Computed values

gas-phase reaction Be(NMe2)2 → Be(NMe2) + NMe2 by CCSD(T)//PBE0-D3(BJ) (remark: not checked against measurements) → bond dissociation enthalpy at 298 K 429.7 kJ/mol